DFT results

crystal, symmetry, method, shear modulus of elasticity [GPa], elastic modulus (E) [GPa], Poisson ratio (ν), crystal density [g cm⁻³], inverse volume compressibility [GPa], universal anisotropy index A^U
Al6Ag5, "C2/m, #12", r²SCAN, 40.8, 108, 0.32, 6.44, 102, 0.15